1. 1T-hafnium disulphide (space group No. 164): r2SCAN+rVV10 effective mass of electrons 0.65 mₑ
2. orthorhombic Ga3Al2P3S3 (space group No. 25): r2SCAN effective mass of electrons 0.51 mₑ
3. orthorhombic Sr2ZnP2 (strontium zinc phosphide) (space group No. 59): r2SCAN effective mass of electrons 0.30 mₑ
4. orthorhombic Ga7Sb5Se2I2 (space group No. 44): r2SCAN+rVV10 effective mass of electrons 0.15 mₑ
5. IrSbSe (space group Pca21): r2SCAN effective mass of electrons 0.71 mₑ
6. tetragonal LiMnBi intermetallic (space group No. 129): r2SCAN+rVV10 effective mass of electrons 0.70 mₑ
7. monoclinic CdSbS2Br (space group No. 12): r2SCAN+D4 effective mass of electrons 0.44 mₑ
8. tetragonal SnI2·2H2O (space group No. 119): r2SCAN effective mass of electrons 0.24 mₑ
9. rhombohedral CaSnN2 (calcium tin nitride) (space group No. 166): r2SCAN effective mass of electrons 0.22 mₑ
10. rhombohedral Ba2PbWO6 (barium lead tungsten oxide) (space group No. 148): r2SCAN effective mass of electrons 0.70 mₑ
11. rhombohedral CaMgSn2O6 (calcium magnesium tin oxide) (space group No. 146): r2SCAN effective mass of electrons 0.35 mₑ
12. orthorhombic bismuth metasilicate (Bi2SiO5) (space group No. 39): r2SCAN effective mass of electrons 0.48 mₑ
13. monoclinic Ca3GeSe2S2 (space group No. 8): r2SCAN, without spin-orbit coupling effective mass of electrons 0.25 mₑ
14. cubic cadmium aluminum selenide (CdAl2Se4) (space group No. 227): r2SCAN+rVV10 effective mass of electrons 0.14 mₑ
15. trigonal LiCrS2 (lithium chromium sulfide) (space group No. 164): r2SCAN effective mass of electrons 1.38 mₑ
16. tetragonal Ca4GeS5 (space group No. 139): r2SCAN effective mass of electrons 0.24 mₑ